Calculated properties

BaLaNi$_{10}$ (space group Pmmm)
functional: DFT (r2SCAN)
average QTAIM charge of Ba: 1.10 e
average QTAIM charge of La: 1.45 e
average QTAIM charge of Ni: -0.25 e

La$_2$MgAg$_4$Al$_3$ (space group P$\bar{4}$m2)
functional: DFT (r2SCAN)
average QTAIM charge of La: 1.52 e
average QTAIM charge of Mg: 1.44 e
average QTAIM charge of Ag: -1.71 e
average QTAIM charge of Al: 0.79 e

YScInGa (space group F$\bar{4}$3m)
functional: DFT (r2SCAN)
average QTAIM charge of Y: 1.41 e
average QTAIM charge of Sc: 1.35 e
average QTAIM charge of In: -1.42 e
average QTAIM charge of Ga: -1.34 e

Cs$_3$Tl$_2$Br$_9$ (space group P$\bar{3}$m1)
functional: r2SCAN+rVV10
average QTAIM charge of Cs: 0.86 e
average QTAIM charge of Tl: 1.12 e
average QTAIM charge of Br: -0.54 e